hcp Ru(0001) / 7.2 F atoms per nm² / CsCl-type RuAl(110) junction, ordered bottom → top, 15:8 lateral supercell, strained ≤2%, close-packed directions in parallel by r2SCAN + Landauer transport (remark: this method missed its lab check on sharp joins of pure metals; an idealized interface; a lower structure may exist) → specific resistance (resistance × area) 1.95 fΩ m², mean electron reflectivity seen from the lower Ru 77.0 %, ⟨R⟩ from the top RuAl side 71.8 %, Landauer–Büttiker conductance per unit area 0.3821 ×10¹⁵ S/m²
amorphous In-Ga-Zn-O (In:Ga:Zn = 1:1:2), O atom (bonded to 1 In, 1 Ga and 2 Zn at 1.89 to 2.18 Å), no defects, quench #4 by r2SCAN with semicore states (remark: such values missed their lab check; a learned potential made the glass) → ¹⁷O quadrupolar coupling constant C_Q 1.89 MHz
gas-phase dissociation Ta(OEt) → Ta + OEt by ωB97M-V//ωB97X-D3(BJ) (remark: not checked against measurements; includes a large, rough spin-orbit shift; an atom's spin-orbit lowering may be too small; a structure keeps a stray imaginary mode) → bond dissociation energy (BDE) at 0 K 4.21 eV
Si(001)-(2×1) surface terminated with hydrogen except at the reaction site, band of the Si-Cl stretch of Cl bonded to Si (mixed with the motion of the slab's own bonds; one mode per cell) at the reacting site after the step BCl3(g) → BCl2* + Cl* (at the two atoms of one dimer (bare Si and bare Si)), simulation cell of 2.4 nm² by rev-vdW-DF2 (remark: not checked against measurements; the product may have lower forms) → out-of-plane IR intensity per cell 16 km/mol
gas-phase reaction Al2(N(CH3)2)6 → 2 Al(N(CH3)2)3 by r2SCAN+rVV10//PBE0-D3(BJ) (remark: not checked against measurements) → reaction enthalpy for dissociation at 298 K 196.7 kJ/mol
α-cristobalite SiO2(101) surface with 4.9 single silanol groups per nm², C atom (in C4H10AlO4; bonded to 3 H and C; one of 2 alike) of the adsorbed product of the step O-AlMe(OiPr)* + O3 → O-AlMe(OCMe2-OOOH)* (earlier: AlMe2(OiPr) monomer binds at O-H and loses Me as CH4), coverage = 0.61/nm2 by r2SCAN+rVV10 (remark: the product may have lower forms) → r(C-H) 1.09 angstrom, length of the C–C bond 1.52 angstrom, height z (z = 0 at the top heavy atom of the adsorbate-free surface) 3.6 angstrom
H-covered Si(001)-2×1, with its top layer of Ge, reaction H* + H* → H2(g) (recombinative desorption) with one atom from each of two neighbouring top atoms that aren't dimerised (GeH-H and GeH-H), surface supercell of 2.36 nm² by transition-state theory on RPBE//r2SCAN+rVV10 (remark: r2SCAN+rVV10 missed its lab check on barriers; a lower path may exist) → base-10 logarithm of the barrier-crossing rate constant in s⁻¹ at 400 °C -0.1, base-10 logarithm of the barrier-crossing rate constant in s⁻¹ at 600 °C 3.2, base-10 logarithm of the barrier-crossing rate constant in s⁻¹ at 800 °C 5.3, base-10 logarithm of the barrier-crossing rate constant in s⁻¹ at 1000 °C 6.7
a-InGaZnO4, O atom (bonded to 2 In and 2 Zn; 2.82 Å from the defect) at an O vacancy (charge 0; the missing O was bonded to 1 In, 1 Ga and 2 Zn; nearest metals In at 1.7 Å, Zn at 1.9 Å, Zn at 2.1 Å, Ga at 2.6 Å and In at 3.3 Å) by HSE06 on r2SCAN geometries (remark: such values missed their lab check; a learned potential made the glass) → ¹⁷O quadrupolar coupling constant C_Q 3.90 MHz
reaction intermediate of HfCl4 + Al(C2H5)3 → Hf(C2H5)Cl3 + Al(C2H5)2Cl (ligand exchange, gas phase), singlet, both breaking and forming bonds present by ωB97X-D3(BJ) → Al–Cl distance (bond formed in the reaction) 2.25 angstrom, MBO of the Al–Cl bond that forms in the reaction 0.72
gas-phase reaction [GaH2Br]2 → 2 GaH2Br by a collision-limit estimate on PBE0-D3(BJ) (remark: not checked against measurements) → log10 of the upper limit to the high-pressure-limit rate constant (s⁻¹) at 200 °C 6.5, log10 of the upper limit to the high-pressure-limit rate constant (s⁻¹) at 300 °C 8.4, log10 of the upper limit to the high-pressure-limit rate constant (s⁻¹) at 400 °C 9.8
single gas-phase pair of neutral S and Sb atoms, lowest electronic state obtained, classical binary collision, repulsive part of the potential only, energy in the centre-of-mass frame by scalar-relativistic CCSD(T) (remark: not checked against measurements) → σm at 100 eV 4.33 Å², σm at 300 eV 2.56 Å², σm at 1000 eV 1.33 Å²
amorphous In-Ga-Zn oxide (In:Ga:Zn = 5:1:3), In atom (bonded to 6 O; 3.58 Å from the defect) at an O vacancy (charge 0; the missing O was bonded to 2 In, 1 Ga and 1 Zn; nearest metals Ga at 1.8 Å, In at 2.1 Å, In at 2.1 Å, Zn at 2.5 Å and Ga at 3.5 Å) by LAK on r2SCAN geometries (remark: such values missed their lab check, which had only other elements; a learned potential made the glass; the sign means little, as η is near 1) → quadrupole coupling constant C_Q of ¹¹⁵In -72 MHz
reaction Me-amd* → CH3NC(CH3)NCH2* + H* on Al/Rh-terminated RhAl(110), Me-amd: N,N'-dimethylacetamidinate by rev-vdW-DF2 (remark: this method missed its lab check) → activation energy from the adsorbed reactant 0.69 eV
Cu/c-TaN(100) (single adatom, clean distorted surface), prior to any reaction with the substrate by PBEsol (remark: the same calculation in r2SCAN+rVV10 missed its lab check; a soft, vacancy-free slab, unlike the real crystal) → Eb = E_slab + E_atom − E_slab+atom 2.39 eV
dissociation of H from adsorbed BHOC(CH3)(CHC(CH3)(O)), leaving BOC(CH3)(CHC(CH3)(O))* with H* also adsorbed, at Ir(211) by rev-vdW-DF2 → boron-hydrogen distance in the activated complex (bond being broken) 1.26 angstrom, ν‡ (magnitude of the imaginary frequency, fixed slab) 501 cm^-1, total net Bader charge of the adsorbed species in the TS geometry 0.09 e, E_ZPE(TS) − E_ZPE(IS) -0.07 eV
clean TiN(100), reaction [C4H7O]* + Ru(PhEt)(Et-chd) → [C4H7O]Ru(PhEt)* + Et-chd (Ru(PhEt)(Et-chd) = (1-ethyl-1,4-cyclohexadiene)(ethylbenzene)ruthenium) at a full inhibitor layer of butanal (bound by butanal → C4H7O* + ½ H2; 5.6 per nm²), at a gas pressure of 10 Pa, in a 1.78 nm² simulation cell by transition-state theory on optB88-vdW//r2SCAN+rVV10 (remark: not checked against measurements; from a constrained structure, not a true saddle; its electronic state is in doubt; with estimated vibrations) → Arrhenius activation energy for reaction from the adsorbed state (250 °C) 5.10 eV, log10 k_fwd (k_fwd in s⁻¹, adsorbed reactant) at 250 °C -35.2
2H-MoSe2 (P63/mmc) containing 2.0×10²¹ cm⁻³ substitutional Br_Se defects (6.25% of Se sites), layered bulk crystal, periodic neutral dopants, pristine r2SCAN+rVV10 cell, no SOC by LAK on r2SCAN+rVV10 geometries (remark: not checked against measurements; its carriers are neither clearly free nor bound) → theoretical average energy above Ev of the dopant-induced gap band in the majority-spin channel 0.88 eV, theoretical bottom of the majority-spin impurity band in the band gap, measured from the valence band maximum 0.50 eV, theoretical upper edge of the majority-spin impurity band in the gap, measured from the valence band maximum 1.32 eV, electron occupancy of the in-gap impurity band in the majority-spin channel 80 %, Br contribution to the majority-spin impurity band in the band gap 7 %, contribution of the atoms neighboring Br to the majority-spin in-gap impurity band 78 %
direct dissociation of CN* to adsorbed C and adsorbed N over Ru(0001) by harmonic transition-state theory on rev-vdW-DF2 (remark: this method missed its lab check on barriers; the barrier may be too low, as DFT didn't follow the whole path) → log10 k_fwd (s⁻¹) at 200 °C -1.4, log10 k_fwd (s⁻¹) at 300 °C 1.1, log10 k_fwd (s⁻¹) at 400 °C 2.8, log10 of the reverse reaction rate per site in s⁻¹ at unit coverages and 300 °C -6.6
single gas-phase pair of neutral V and Zr atoms, lowest-lying state found, unrestricted orbitals by scalar-relativistic r2SCAN (remark: spin-contaminated, so the true ground state's may differ) → net number of unpaired spins at a separation of 1.5 Å 1, net number of unpaired spins at a separation of 1.6 Å 1, net number of unpaired spins at a separation of 2 Å 3
clean Si(100)-p(2×2) with buckled dimers vs. amorphous Al2O3 with 7.2 OH/nm², initial uptake of methylsilane with no inhibitor, precursor pressure of 10 Pa by transition-state theory on HSE06-D3(BJ)//r2SCAN+rVV10 (no better than guessing on published processes) (remark: r2SCAN+rVV10 missed its lab check on sticking probabilities; first steps on ideal surfaces, not a film's selectivity; one patch of a glass that a learned potential made; the limits are for a further step that takes 1 s or no time; the slab has a lower form; this approach missed its lab check on selectivity; uptake on Al2O3 may be too high; uptake on bare Si may be too low) → lower-bound log10 uptake selectivity (rate on bare Si over rate on Al2O3) at 600 °C 3.5, upper-bound log10 relative uptake rate on clean, unpassivated Si with respect to Al2O3 at 600 °C 4.6
gas-phase reaction Mo(OH)6 → Mo(OH)5 + OH by PBE0-D3(BJ) (remark: not checked against measurements) → ΔH_diss(298 K) of the bond 205.5 kJ/mol, reaction entropy ΔSr (298 K, 1 bar) 185 J/(mol K)
amorphous In-Ga-O with In:Ga = 1:2, O atom (bonded to 1 In and 2 Ga; 3.24 Å from the defect) at an O vacancy holding one H (charge -1; as H on metal; the missing O was bonded to 4 In; nearest metals In at 2.0 Å, In at 2.1 Å, In at 2.2 Å, In at 2.8 Å and Ga at 3.3 Å) by r²SCAN (remark: not checked against measurements; a learned potential made the glass; metals trap two of the electrons, and in HSE06 such forms are almost never as stable as charge +1; without the cell's charged background, about 0.2 eV higher per unit of positive charge; with the core hole its sign may differ) → O 1s binding energy shift in the initial-state approximation, relative to the O mean in the pristine film 0.58 eV, O 1s binding energy shift in the initial-state approximation, relative to the same atom without the defect -0.04 eV
amorphous Nb2O5, reaction Nb-O + H2O → Nb-OH + H-O of one molecule with one Nb-O bond, at one 2 Å bond picked as typical, with the attacked Nb bonded to 6 O, and the leaving O to 2 Nb at an angle of 163° to the bond by r2SCAN on r2SCAN+rVV10 geometries (remark: not checked against measurements; a learned potential made the glass; other bonds change too; the search is unsure in glasses with a metal) → E(pre-reaction complex) − E(empty glass) − E(free molecule) -0.62 eV
NH3* dissociation to NH2* and H* on the Mo(110) surface at a Cp precoverage of 1.7 nm⁻², A = 1.75 nm² by RPBE//rev-vdW-DF2 (remark: any barrier to entering the layer is left out) → ETS − E(gas-phase reactant) 0.58 eV